Simulation summary

monoclinic TlCu2Se3 (Cc) / Boltzmann equation in r2SCAN / ratio of coherence conductivity κc to total lattice thermal conductivity κL at 300 K (BTE with the r2SCAN functional): 2.37 % / mean relative spectral width of the phonon modes at 300 K from Boltzmann transport theory at the r²SCAN level: 1.95 %
cinnabar-type HgSe (P3221) / Boltzmann equation in r2SCAN+rVV10 / ratio of coherence conductivity κc to total lattice thermal conductivity κL at 300 K (BTE with the r2SCAN functional): 14.41 % / r2SCAN Boltzmann-transport lattice thermal conductivity anisotropy (highest/lowest direction) at 300 K: 1.37 / r2SCAN BTE phonon thermal conductivity κph in the direction of poorest heat conduction at 300 K: 0.58 W/m·K / mean relative spectral width of the phonon modes at 300 K from Boltzmann transport theory at the r²SCAN level: 4.05 % / orientation-averaged phonon thermal conductivity at 300 K from r²SCAN Boltzmann transport calculations: 0.66 W/m·K; vs measured: HgSe (F-43m): thermal conductivity = 0.01 W/(cm K) (300 K, lattice part)
tetragonal Ga2GeTe (I-42d) / Boltzmann equation in r2SCAN / ratio of coherence conductivity κc to total lattice thermal conductivity κL at 300 K (BTE with the r2SCAN functional): 1.53 % / r2SCAN Boltzmann-transport lattice thermal conductivity anisotropy (highest/lowest direction) at 300 K: 1.10 / r2SCAN BTE phonon thermal conductivity κph in the direction of poorest heat conduction at 300 K: 9.20 W/m·K / mean relative spectral width of the phonon modes at 300 K from Boltzmann transport theory at the r²SCAN level: 0.93 % / orientation-averaged phonon thermal conductivity at 300 K from r²SCAN Boltzmann transport calculations: 9.81 W/m·K
arsenopyrite-type RhP2 / Boltzmann equation in r2SCAN / ratio of coherence conductivity κc to total lattice thermal conductivity κL at 300 K (BTE with the r2SCAN functional): 0.21 % / r2SCAN Boltzmann-transport lattice thermal conductivity anisotropy (highest/lowest direction) at 300 K: 1.18 / r2SCAN BTE phonon thermal conductivity κph in the direction of poorest heat conduction at 300 K: 39.26 W/m·K / mean relative spectral width of the phonon modes at 300 K from Boltzmann transport theory at the r²SCAN level: 0.26 % / average κL (r2SCAN, 300 K): 43.5 W/m·K
rhombohedral Sr2AsBr (R-3m) / Boltzmann equation in r2SCAN+rVV10 / ratio of coherence conductivity κc to total lattice thermal conductivity κL at 300 K (BTE with the r2SCAN functional): 3.36 % / lattice thermal conductivity anisotropy κ_max/κ_min at 300 K (dispersion-corrected r2SCAN): 1.69 / minimum over directions of the lattice thermal conductivity (LTC) at 300 K using r²SCAN with a dispersion correction: 1.46 W/m·K / mode-averaged phonon linewidth normalized by frequency at 300 K in r2SCAN with van der Waals corrections: 2.0 % / orientation-averaged phonon thermal conductivity at 300 K from r²SCAN Boltzmann transport calculations: 2.13 W/m·K
orthorhombic ThSe2 (Pnma) / Boltzmann equation in r2SCAN+rVV10 / ratio of coherence conductivity κc to total lattice thermal conductivity κL at 300 K (BTE with the r2SCAN functional): 8.95 % / r2SCAN Boltzmann-transport lattice thermal conductivity anisotropy (highest/lowest direction) at 300 K: 1.18 / r2SCAN BTE phonon thermal conductivity κph in the direction of poorest heat conduction at 300 K: 1.53 W/m·K / mean relative spectral width of the phonon modes at 300 K from Boltzmann transport theory at the r²SCAN level: 2.04 % / orientation-averaged phonon thermal conductivity at 300 K from r²SCAN Boltzmann transport calculations: 1.64 W/m·K
rhombohedral Sr6ScGa(BO3)6 (R-3) / Boltzmann equation in r2SCAN / ratio of coherence conductivity κc to total lattice thermal conductivity κL at 300 K (BTE with the r2SCAN functional): 15.53 % / r2SCAN Boltzmann-transport lattice thermal conductivity anisotropy (highest/lowest direction) at 300 K: 1.34 / r2SCAN BTE phonon thermal conductivity κph in the direction of poorest heat conduction at 300 K: 2.39 W/m·K / mean relative spectral width of the phonon modes at 300 K from Boltzmann transport theory at the r²SCAN level: 2.16 % / average κL (r2SCAN, 300 K): 2.67 W/m·K
CsGaS2-mC16 (C2/c) / Boltzmann equation in r2SCAN / ratio of coherence conductivity κc to total lattice thermal conductivity κL at 300 K (BTE with the r2SCAN functional): 6.47 % / r2SCAN Boltzmann-transport lattice thermal conductivity anisotropy (highest/lowest direction) at 300 K: 7.65 / lattice thermal conductivity along the least conductive direction at 300 K (r2SCAN): 0.465 W/m·K / mean relative spectral width of the phonon modes at 300 K from Boltzmann transport theory at the r²SCAN level: 4.63 % / orientation-averaged phonon thermal conductivity at 300 K from r²SCAN Boltzmann transport calculations: 1.50 W/m·K
tetragonal Ba4Zr3O10 (I4/mmm) / Boltzmann equation in r2SCAN / ratio of coherence conductivity κc to total lattice thermal conductivity κL at 300 K (BTE with the r2SCAN functional): 18.03 % / r2SCAN Boltzmann-transport lattice thermal conductivity anisotropy (highest/lowest direction) at 300 K: 1.72 / lattice thermal conductivity along the least conductive direction at 300 K (r2SCAN): 2.06 W/m·K / mean relative spectral width of the phonon modes at 300 K from Boltzmann transport theory at the r²SCAN level: 4.62 % / orientation-averaged phonon thermal conductivity at 300 K from r²SCAN Boltzmann transport calculations: 3.05 W/m·K
orthorhombic BaIn2Sb4 (Pnma) / Boltzmann equation in r2SCAN / ratio of coherence conductivity κc to total lattice thermal conductivity κL at 300 K (BTE with the r2SCAN functional): 13.70 % / r2SCAN Boltzmann-transport lattice thermal conductivity anisotropy (highest/lowest direction) at 300 K: 2.98 / r2SCAN BTE phonon thermal conductivity κph in the direction of poorest heat conduction at 300 K: 0.44 W/m·K / mean relative spectral width of the phonon modes at 300 K from Boltzmann transport theory at the r²SCAN level: 2.05 % / orientation-averaged phonon thermal conductivity at 300 K from r²SCAN Boltzmann transport calculations: 0.82 W/m·K; vs measured: thermal conductivity = 1.7 W/(m K) (polycrystal, 298 K, ingot sample, total, approximate)
Li3LaSb2 (P-3m1) / Boltzmann equation in r2SCAN / ratio of coherence conductivity κc to total lattice thermal conductivity κL at 300 K (BTE with the r2SCAN functional): 3.54 % / maximum-to-minimum directional phonon thermal conductivity ratio at 300 K from the r²SCAN functional: 1.24 / lattice thermal conductivity along the least conductive direction at 300 K (r2SCAN): 3.19 W/m·K / r2SCAN average phonon linewidth-to-frequency ratio at 300 K: 2.7 % / orientation-averaged phonon thermal conductivity at 300 K from r²SCAN Boltzmann transport calculations: 3.70 W/m·K
orthorhombic CdZn2O3 (Imm2) / Boltzmann equation in r2SCAN / ratio of coherence conductivity κc to total lattice thermal conductivity κL at 300 K (BTE with the r2SCAN functional): 1.13 % / r2SCAN Boltzmann-transport lattice thermal conductivity anisotropy (highest/lowest direction) at 300 K: 1.50 / r2SCAN BTE phonon thermal conductivity κph in the direction of poorest heat conduction at 300 K: 12.93 W/m·K / mean relative spectral width of the phonon modes at 300 K from Boltzmann transport theory at the r²SCAN level: 1.03 % / average κL (r2SCAN, 300 K): 15.3 W/m·K
wurtzite GaN (P6_3mc) / Boltzmann equation in r2SCAN / ratio of coherence conductivity κc to total lattice thermal conductivity κL at 300 K (BTE with the r2SCAN functional): 0.02 % / r2SCAN Boltzmann-transport lattice thermal conductivity anisotropy (highest/lowest direction) at 300 K: 1.01 / lattice thermal conductivity along the least conductive direction at 300 K (r2SCAN): 230 W/m·K / mean relative spectral width of the phonon modes at 300 K from Boltzmann transport theory at the r²SCAN level: 0.17 % / orientation-averaged phonon thermal conductivity at 300 K from r²SCAN Boltzmann transport calculations: 230.30 W/m·K; vs measured: thermal conductivity = 2.2 W/(cm K), or 220 W/(m K) (n-type)
rhombohedral KScTe2 (R-3m) / Boltzmann equation in r2SCAN / ratio of coherence conductivity κc to total lattice thermal conductivity κL at 300 K (BTE with the r2SCAN functional): 3.04 % / r2SCAN Boltzmann-transport lattice thermal conductivity anisotropy (highest/lowest direction) at 300 K: 1.58 / r2SCAN BTE phonon thermal conductivity κph in the direction of poorest heat conduction at 300 K: 2.44 W/m·K / mean relative spectral width of the phonon modes at 300 K from Boltzmann transport theory at the r²SCAN level: 2.10 % / average κL (r2SCAN, 300 K): 3.38 W/m·K
orthorhombic HoWB4 (Pbam) / Boltzmann equation in r2SCAN / ratio of coherence conductivity κc to total lattice thermal conductivity κL at 300 K (BTE with the r2SCAN functional): 0.72 % / r2SCAN Boltzmann-transport lattice thermal conductivity anisotropy (highest/lowest direction) at 300 K: 1.37 / r2SCAN BTE phonon thermal conductivity κph in the direction of poorest heat conduction at 300 K: 33.25 W/m·K / mean relative spectral width of the phonon modes at 300 K from Boltzmann transport theory at the r²SCAN level: 0.35 % / average κL (r2SCAN, 300 K): 38.8 W/m·K
beta-Sr2SiO4 (P2_1/c) / Boltzmann equation in r2SCAN / ratio of coherence conductivity κc to total lattice thermal conductivity κL at 300 K (BTE with the r2SCAN functional): 23.00 % / r2SCAN Boltzmann-transport lattice thermal conductivity anisotropy (highest/lowest direction) at 300 K: 1.56 / r2SCAN BTE phonon thermal conductivity κph in the direction of poorest heat conduction at 300 K: 1.51 W/m·K / mean relative spectral width of the phonon modes at 300 K from Boltzmann transport theory at the r²SCAN level: 3.30 % / orientation-averaged phonon thermal conductivity at 300 K from r²SCAN Boltzmann transport calculations: 1.84 W/m·K / direction-averaged κL (r2SCAN, 300 K, 20 nm grains): 1.22 W/m·K